Calculated properties

[AFQMC on cohesion (against r2SCAN+rVV10)] BaMgAsF [R-3m]: auxiliary-field quantum Monte Carlo correction to the cohesive energy = -0.26 eV per atom
[r2SCAN] SrBiCrTcO6 [R3]: magnetic moment = 0.00 μB per atom
[r2SCAN] Hf3BN5 [Pbam]: volume = 11.5 Å3/atom
[r2SCAN+DMFT at 600 K with a fixed double counting, paramagnetic] Co4Sn [R-3m], double counting: fixed, bands: r2scan, kelvin: 600: DMFT bandgap Eg in the PM phase = 0.0 eV